Computed values

- (0 0 1) monoclinic GeSiO4 surface (P21/c, no. 14), 4.7 Å film: GGA-PBEsol E_vac − E_VBM 8.25 eV
- monoclinic InGaSSe (Cm, no. 8), two-dimensional (2D) nanosheet, 2 layers: PBE0@PBE (remark: doubtful) E_vac − E_VBM 6.39 eV
- rhombohedral InGaSe2 (R3m, no. 160), two-dimensional (2D) nanosheet, 2 layers: r2SCAN+D4 (remark: doubtful) E_vac − E_VBM 5.60 eV
- Ga2TeSe (P3m1), sheet, 3 layers: HSE06@PBE (remark: doubtful) E_vac − E_VBM 5.49 eV
- SnPb3Te2Se2, two-dimensional (2D) nanosheet: GGA-PBE (remark: doubtful) E_vac − E_VBM 4.12 eV
- Tl2AlInSe4 (I-42m), (100) surface, 8.0 Å film: rev-vdW-DF2 E_vac − E_VBM 5.99 eV
- rhombohedral NaBiS2 (sodium bismuth disulfide) (R-3m, no. 166), (11-20) surface plane, 8.0 Å film: r²SCAN E_vac − E_VBM 4.92 eV
- (11-20) rhombohedral InScO3 surface (R3c, no. 161), 5.5 Å film: r²SCAN E_vac − E_VBM 6.73 eV
- PbSe (Cmcm), sheet, 2 layers: optB88-vdW E_vac − E_VBM 4.71 eV
- (0 1 0) monoclinic CsGeBr2Cl surface (Cm, no. 8), 4.0 Å film: HSE06@PBE E_vac − E_VBM 6.41 eV
- MgO (magnesium monoxide), (1 1 0) surface plane, 7.5 Å film: GGA-PBEsol E_vac − E_VBM 4.73 eV [experimental value: MgO (Fm-3m): ionisation energy = 9.1 eV (UPS)]
- (11-20) rhombohedral SnGeSSe surface (R3m, no. 160), 8.0 Å film: r²SCAN E_vac − E_VBM 4.92 eV